First-principles data

formula, space group, theory, intensity reflection coefficient at 450 nm [%], intensity reflection coefficient at 550 nm [%], intensity reflection coefficient at 633 nm [%], intensity reflection coefficient at 650 nm [%]
La2MgAg4Sn3, P-4m2, DFT-r2SCAN, 48, 50, 51, 50
SrRh3, R-3m, DFT-r2SCAN, 61, 68, 68, 68